DFT results

r2SCAN gives Ca1 H6 Ir1 Rb1 (F-43m, no. 216) a lowest optical-branch frequency at the BZ center (negative for an imaginary mode) of 95.93 1/cm, a mean electronic dielectric constant ε∞ of 3.455, a static refractive index n(0) averaged over directions of 1.859 and a ne − no of 0.000.

r2SCAN predicts that Rh5 Zn1 (P4/mmm, no. 123) ((001) biaxial strain, ε∥ = +2.4%, ε⊥ = 0) has a lowest optical-branch frequency at the BZ center (negative for an imaginary mode) of 82.09 1/cm.

PET-OMat-S (machine-learned potential) gives In2AlPSb2 (Cm) (at 4 GPa) a lowest optical-branch frequency at the BZ center (negative for an imaginary mode) of 44.05 1/cm.

Measurements on GaAs (F-43m) find a thermal conductivity of 0.46 W/(cm K) (high resistivity) and a thermal conductivity of 0.46 W/(cm K) (300 K). PBEsol gives wurtzite GaAs (P63mc) a lowest optical-branch frequency at the BZ center (negative for an imaginary mode) of 54.06 1/cm, a Tr(κL)/3 at 300 K of 31.95 W/m·K, a phonon thermal conductivity perpendicular to the c-axis at 300 K of 31.87 W/m·K, a κL along the c axis at 300 K of 32.09 W/m·K and an average lattice thermal conductivity of the isotopically pure crystal at 300 K of 32.49 W/m·K.

PBEsol predicts that Al2 B1 In1 N4 (P-42m, no. 111) has a lowest optical-branch frequency at the BZ center (negative for an imaginary mode) of 206.2 1/cm, a Tr(κL)/3 at 300 K of 48.90 W/m·K, a phonon thermal conductivity perpendicular to the c-axis at 300 K of 51.49 W/m·K, a κL along the c axis at 300 K of 43.72 W/m·K and an average lattice thermal conductivity of the isotopically pure crystal at 300 K of 49.33 W/m·K.

PBEsol+D3(BJ) gives F (I4/m, no. 87) (at a pressure of 1 GPa) a lowest optical-branch frequency at the BZ center (negative for an imaginary mode) of -75.75 1/cm.

PET-OMAD-S (machine-learned potential) predicts that KMgRhCl6 (P312) has a lowest optical-branch frequency at the BZ center (negative for an imaginary mode) of 67.88 1/cm.

r2SCAN gives C5 Cr1 Si3 Ti1 (P3m1, no. 156) ((0001) biaxial strain, ε∥ = +1%, ε⊥ = 0) a lowest optical-branch frequency at the BZ center (negative for an imaginary mode) of 93.37 1/cm.

PBEsol gives Ga1 Hg3 Sr1 (I4mm, no. 107) a lowest optical-branch frequency at the BZ center (negative for an imaginary mode) of 24.97 1/cm.

MACE-MPA-0 (machine-learned potential) predicts that Ga1 Ir2 Mn1 (P4/mmm, no. 123) (lattice parameters set to Ir2ZnGa values) has a lowest optical-branch frequency at the BZ center (negative for an imaginary mode) of 101.1 1/cm.

r2SCAN predicts that Br1 Cl3 Cs1 O1 V1 (P1, no. 1) has a lowest optical-branch frequency at the BZ center (negative for an imaginary mode) of 45.69 1/cm.

HSE06 predicts that Mo1 Ni1 Ru1 W1 (Pmm2, no. 25) has a lowest optical-branch frequency at the BZ center (negative for an imaginary mode) of -72.71 1/cm.

PBEsol+D3(BJ) predicts that Te (P3121, no. 152) (uniaxial [0001] strain of +0.5%) (remark: doubtful: it relaxed to a cell whose proportions differ from the given one's by over 8%) has a lowest optical-branch frequency at the BZ center (negative for an imaginary mode) of 77.40 1/cm.

r2SCAN gives YbHgSn (P63mc) (+2% biaxial strain in the (0001) plane) a lowest optical-branch frequency at the BZ center (negative for an imaginary mode) of 47.89 1/cm.

SevenNet-l3i5 (machine-learned potential) gives In6 N3 O1 S2 (C2/m, no. 12) a lowest optical-branch frequency at the BZ center (negative for an imaginary mode) of -237.2 1/cm.

HSE06 gives Li1 Sc1 Se4 Zn2 (I-42m, no. 121) (at a pressure of 1 GPa) a lowest optical-branch frequency at the BZ center (negative for an imaginary mode) of 69.17 1/cm.

PBEsol gives C1 Ta1 Zr1 (R3m, no. 160) a lowest optical-branch frequency at the BZ center (negative for an imaginary mode) of 160.2 1/cm.

PBEsol gives O4 Pt1 Si1 (I41md, no. 109) a lowest optical-branch frequency at the BZ center (negative for an imaginary mode) of 101.3 1/cm.

PBEsol predicts that B19 TiPt (Pmma, no. 51) (uniaxial [001] strain of +4.5%) has a lowest optical-branch frequency at the BZ center (negative for an imaginary mode) of 62.02 1/cm.

r2SCAN+D3(BJ) gives CdI2-type ZrTe2 (uniaxial [11-20] strain of +1%) a lowest optical-branch frequency at the BZ center (negative for an imaginary mode) of 104.2 1/cm.

r2SCAN gives Ge1 Hf1 O4 (P21212, no. 18) a lowest optical-branch frequency at the BZ center (negative for an imaginary mode) of 108.4 1/cm, a Tr(κL)/3 at 300 K of 5.519 W/m·K and an average lattice thermal conductivity of the isotopically pure crystal at 300 K of 5.548 W/m·K.

r2SCAN predicts that Be3 Cd1 Se2 Te2 (R3m, no. 160) has a lowest optical-branch frequency at the BZ center (negative for an imaginary mode) of 39.24 1/cm.

PBEsol gives Be1 Cu2 S3 Se1 Sn1 (P1, no. 1) (at a pressure of 10 GPa) a lowest optical-branch frequency at the BZ center (negative for an imaginary mode) of 57.24 1/cm.

PET-OMat-S (machine-learned potential) gives Co3 Ga4 Mn1 (P4/mmm, no. 123) (uniaxial strain ∥ [001]: +3%, transverse dimensions constant) (remark: doubtful: it relaxed to a cell whose proportions differ from the given one's by over 8%) a lowest optical-branch frequency at the BZ center (negative for an imaginary mode) of 72.78 1/cm.

HSE06 predicts that Ru3 Ti1 (P63/mmc, no. 194) (lattice parameters set to MoRu3 values) has a lowest optical-branch frequency at the BZ center (negative for an imaginary mode) of -25.99 1/cm.

SevenNet-l3i5+D3(BJ) (machine-learned potential) predicts that AgSnCl3 (P1) has a lowest optical-branch frequency at the BZ center (negative for an imaginary mode) of 27.95 1/cm.

PET-OMAD-S (machine-learned potential) predicts that O2 Se1 Sr1 Zr1 (P4mm, no. 99) has a lowest optical-branch frequency at the BZ center (negative for an imaginary mode) of 104.1 1/cm, a Tr(κL)/3 at 300 K of 9.876 W/m·K, a phonon thermal conductivity perpendicular to the c-axis at 300 K of 11.77 W/m·K, a κL along the c axis at 300 K of 6.091 W/m·K and an average lattice thermal conductivity of the isotopically pure crystal at 300 K of 10.05 W/m·K.

PBEsol predicts that S2 Si1 (Pna21, no. 33) (+1.5% isotropic strain within the (001) plane) has a lowest optical-branch frequency at the BZ center (negative for an imaginary mode) of 83.58 1/cm.

PBEsol gives As1 Ba1 Cu1 (P-6m2, no. 187) (lattice parameters set to BaCuP values) a lowest optical-branch frequency at the BZ center (negative for an imaginary mode) of 109.9 1/cm.

HSE06 predicts that F4 In1 Lu1 (C2/c, no. 15) has a lowest optical-branch frequency at the BZ center (negative for an imaginary mode) of 28.46 1/cm.

vdW-DF2 predicts that Ca2 Cl6 Sr1 (P-62m, no. 189) (lattice parameters set to Ca2SrBr6 values) has a lowest optical-branch frequency at the BZ center (negative for an imaginary mode) of -109.5 1/cm.

PBEsol gives C4 Hf3 Nb1 (P4/mmm, no. 123) a lowest optical-branch frequency at the BZ center (negative for an imaginary mode) of 115.4 1/cm, a ρph(300 K) in the ab plane of 21.55 μΩ·cm, an e-ph resistivity at 300 K (I ∥ c) of 15.34 μΩ·cm, an electron-phonon coupling parameter of 0.441 and a conduction-electron mean free path at 300 K of 8.557 nm.